First-principles data

Calculations on monoclinic Cu2ZnSiSe2S2 (C2) with DFT-r2SCAN yield a density of 4.73 g/cm^3, an energy relative to competing phases of 10 meV atom⁻¹ and a cohesive energy of 3.68 eV atom⁻¹.
Calculations on orthorhombic magnesium rhodium silicide Mg2Rh3Si (Cmmm) with DFT-r2SCAN yield a density of 7.74 g/cm^3, an energy relative to competing phases of -32 meV atom⁻¹, a cohesive energy of 4.84 eV atom⁻¹ and a total density of states (TDOS) at EF of 0.21 per eV per atom.
Calculations on Cs8Au8OsI15Br8 (Cm) with r2SCAN+rVV10 yield a density of 5.74 g/cm^3, an energy relative to competing phases of 113 meV atom⁻¹ and a cohesive energy of 2.75 eV atom⁻¹.
Calculations on ZnAlON (Pca21) with DFT-r2SCAN yield a density of 4.61 g/cm^3, an energy relative to competing phases of 9 meV atom⁻¹ and a cohesive energy of 4.86 eV atom⁻¹.
With DFT-r2SCAN, we obtain for cubic Ac2ZnIn intermetallic (Fm-3m) a density of 8.05 g/cm^3, an energy relative to competing phases of 39 meV atom⁻¹, a cohesive energy of 3.13 eV atom⁻¹ and a total density of states (TDOS) at EF of 0.91 per eV per atom.
Calculations on alpha-tin(II) oxide (P4/nmm) with DFT-r2SCAN yield a density of 6.25 g/cm^3 and a cohesive energy of 4.41 eV atom⁻¹. In experiments on it, the density is 6.45 g/cm³ (given as specific gravity) and the cohesive energy is 837.1 kJ/mol (atomisation enthalpy at 298 K).
Calculations on monoclinic Ta2ReSeS5 (Cm) with DFT-r2SCAN yield a density of 7.24 g/cm^3, an energy relative to competing phases of -3 meV atom⁻¹, a cohesive energy of 5.56 eV atom⁻¹ and a total density of states (TDOS) at EF of 0.36 per eV per atom.
Calculations on cubic ZrCu4Ag intermetallic (F-43m) with DFT-r2SCAN yield a density of 9.04 g/cm^3, an energy relative to competing phases of -24 meV atom⁻¹, a cohesive energy of 4.18 eV atom⁻¹ and a total density of states (TDOS) at EF of 0.61 per eV per atom.